First-principles data

1. CuMnVO4 in Cmcm: r²SCAN+U and HSE06 static permittivity 16